- monoclinic Ru4Cu2NiAl7 intermetallic (C2/m, No. 12): PET-OMat-S (machine-learned potential) Voigt–Reuss–Hill shear modulus 78.19 GPa, Young's modulus E in the Hill approximation 203.0 GPa, ν (Hill average) 0.298, aggregate compressional wave velocity V_P 6.236 km s⁻¹, isotropic aggregate V_S 3.343 km s⁻¹, Debye temperature Θ_D from the average sound velocity 470.2 K
- tetragonal Ta7CrAu4 intermetallic (I4mm, No. 107): PET-OMat-S (machine-learned potential) Voigt–Reuss–Hill shear modulus 52.99 GPa, Young's modulus E in the Hill approximation 145.5 GPa, elastic stiffness c11 299.5 GPa, elastic stiffness c12 118.7 GPa, elastic stiffness c13 158.1 GPa, elastic stiffness c33 244.3 GPa
- triclinic magnesium gallium fluoride (MgGaF5) (P-1, No. 2): PBEsol Voigt–Reuss–Hill shear modulus 29.62 GPa, Young's modulus E in the Hill approximation 69.88 GPa, aggregate compressional wave velocity V_P 4.598 km s⁻¹, isotropic aggregate V_S 2.873 km s⁻¹, Debye temperature Θ_D from the average sound velocity 406.1 K
- hexagonal Gd3Pt2AuIn3 intermetallic (P-62m, No. 189): SevenNet-l3i5 (machine-learned potential) Voigt–Reuss–Hill shear modulus 22.66 GPa, Young's modulus E in the Hill approximation 62.60 GPa, elastic stiffness c11 127.5 GPa, elastic stiffness c12 84.56 GPa, elastic stiffness c13 75.00 GPa, elastic stiffness c33 89.41 GPa
- rhombohedral Mo2W5 intermetallic (R-3m, No. 166), lattice fixed to that of Ta2W5: EAM (force field) Voigt–Reuss–Hill shear modulus 136.8 GPa, Young's modulus E in the Hill approximation 350.1 GPa, elastic stiffness c11 443.8 GPa, elastic stiffness c12 171.7 GPa, elastic stiffness c13 175.8 GPa, elastic stiffness c33 441.0 GPa
- tetragonal MnNiZn6 intermetallic (I4/mmm, No. 139): PET-OMat-S (machine-learned potential) (remark: doubtful) Voigt–Reuss–Hill shear modulus 42.28 GPa, Young's modulus E in the Hill approximation 110.3 GPa, ν (Hill average) 0.305, aggregate compressional wave velocity V_P 4.342 km s⁻¹, isotropic aggregate V_S 2.300 km s⁻¹, Debye temperature Θ_D from the average sound velocity 324.3 K
- orthorhombic Ru4CoCu3Al8 intermetallic (Amm2, No. 38): PET-OMat-S (machine-learned potential) Voigt–Reuss–Hill shear modulus 81.14 GPa, Young's modulus E in the Hill approximation 207.5 GPa, ν (Hill average) 0.279, aggregate compressional wave velocity V_P 6.231 km s⁻¹, isotropic aggregate V_S 3.452 km s⁻¹, Debye temperature Θ_D from the average sound velocity 483.7 K
- KYbSe2 (P63/mmc): PET-OMat-S (machine-learned potential) Voigt–Reuss–Hill shear modulus 23.89 GPa, Young's modulus E in the Hill approximation 58.96 GPa, elastic stiffness c11 74.63 GPa, elastic stiffness c12 22.41 GPa, elastic stiffness c13 18.83 GPa, elastic stiffness c33 64.65 GPa
- trigonal barium iron iridium oxide (BaFeIrO6) (P312, No. 149), at 1.5 gigapascals: CHGNet 0.3.0 (machine-learned potential) Voigt–Reuss–Hill shear modulus 18.67 GPa, Young's modulus E in the Hill approximation 51.23 GPa, elastic stiffness c11 107.5 GPa, elastic stiffness c12 65.94 GPa, elastic stiffness c13 49.07 GPa, elastic stiffness c33 76.58 GPa
- rhombohedral ordered MgGa0.5Al1.5O4 (R3m, No. 160): SevenNet-l3i5 (machine-learned potential) Voigt–Reuss–Hill shear modulus 92.73 GPa, Young's modulus E in the Hill approximation 237.1 GPa, elastic stiffness c11 330.4 GPa, elastic stiffness c12 116.1 GPa, elastic stiffness c13 92.08 GPa, elastic stiffness c33 342.1 GPa
- hexagonal CsPo (P6_3/mmc, No. 194): PBEsol Voigt–Reuss–Hill shear modulus 6.85 GPa, Young's modulus E in the Hill approximation 17.80 GPa, ν (Hill average) 0.300, aggregate compressional wave velocity V_P 2.125 km s⁻¹, isotropic aggregate V_S 1.135 km s⁻¹, Debye temperature Θ_D from the average sound velocity 100.2 K
- tetragonal cesium calcium phosphide (CsCaP) (P4/nmm, No. 129): MACE-MPA-0 (machine-learned potential) Voigt–Reuss–Hill shear modulus 13.75 GPa, Young's modulus E in the Hill approximation 35.49 GPa, elastic stiffness c11 54.31 GPa, elastic stiffness c12 12.56 GPa, elastic stiffness c13 20.17 GPa, elastic stiffness c33 40.57 GPa